Computed values

beta-Si3N4, Mn dopant on a Si site by r2SCAN with HSE06 band edges (remark: such peaks were too low in GaN; this method missed its lab check on levels) -> emission peak if radiative (hole capture at charge -2) 2.56 eV
O at an interstitial site in a-InGaZnO4, at a site where it rests at charge 0 as a peroxide ion, with O bonded to Ga at 1.88 Å, Zn at 1.98 Å, and O bonded to Zn at 2.02 Å, In at 2.45 Å by r²SCAN (remark: a learned potential made the glass; not checked against measurements, and a related check on crystals missed; one site in one model; includes a lasting rearrangement of the glass) -> transition level above valence band (0/-2) 0.47 eV
m-HfO2, Cr dopant on a Hf site, charge -1, spin 3/2, about C1 symmetry by PBEsol on HSE06 geometries -> net spin on all the Cr atoms 2.81 electrons, net spin on all the Hf atoms 0.04 electrons, net spin on all the O atoms 0.15 electrons
pristine Mo(110), reaction MoCl5 → MoCl4* + Cl* at a full inhibitor layer of trimethylamine (bound by NMe3 → C3H8N* + ½ H2; 3.3 per nm²), less one molecule per cell,, 1.54 nm² cell by rev-vdW-DF2//r2SCAN+rVV10 (remark: not checked against measurements; other bonds change too) -> reaction energy (from the separated reactants to the adsorbed products) -6.61 eV
atomic Si adsorbed on Al-terminated Al3Ta(110) by optB88-vdW//rev-vdW-DF2 (remark: the same calculation in rev-vdW-DF2 missed its lab check) -> formation energy (against SiH4(g) and H2(g)) 0.50 eV
amorphous indium gallium zinc oxide with an atomic ratio of In:Ga:Zn = 10:1:1, O atom (bonded to 3 In at 2.08 to 2.19 Å), defect-free, quenched sample 3 by r²SCAN (remark: such values missed their lab check; a learned potential made the glass) -> quadrupole coupling C_Q of ¹⁷O 5.84 MHz, field-gradient asymmetry η 0.47
[Ga(C3H4N2)2(H2O)4]3+ (solvent: water), octahedral, singlet, ligand bound by 2 ring N, protonated at ring N ×2; ligand, in any protonation state: imidazole by B3LYP-D4/C-PCM with no outer waters -> highest harmonic wavenumber 3797 cm-1
the gas-phase dissociation CoCp(CO)(N2) → CoCp(N2) + CO by ωB97M-V//ωB97X-D3(BJ) (remark: not checked against measurements; a ground state's spin is unsure) -> bond dissociation energy at 0 K 0.94 eV
m-HfO2(001) between two Ti3AlC(001) contacts, O atom (bonded to 3 Hf at 2.05 to 2.19 Å and 1 La at 2.55 Å; bonded to the added La; 4.2 Å into the monoclinic HfO2(001) from the electrode's outer plane) at La on Hf's site (2.8 Å into the monoclinic HfO2(001) from the electrode's outer plane) in a stack by PBEsol ΔSCF on r2SCAN geometries (remark: atoms' shifts narrowly missed their lab check; one small model of the interface; the stack's own moments are left out; the oxide's binding energies are probably too high) -> core-level O 1s binding energy (from the Fermi level, calibrated to one measured line) 531.68 eV
Mo3Si (Pm-3n, #223), Ti dopant on a Si site by r2SCAN + defect scattering theory (remark: not checked against measurements) -> residual resistivity in the dilute limit 8.83 μΩ cm per at.%
gas-phase reaction SiH(NH2)⁻ → Si(NH2) + H⁻ by ωB97M-V//ωB97X-D3(BJ) (remark: not checked against measurements; more diffuse functions might bind the anion more; the ion is at best metastable) -> dissociation energy at 0 K 2.32 eV
SiClF on Si-terminated NbSi2(10-12) by rev-vdW-DF2 -> net Bader charge on the adsorbate -0.18 e, work function change on adsorption (one adsorbate per 1.53 nm²) 0.13 eV, highest harmonic wavenumber of the adsorbate 823 cm-1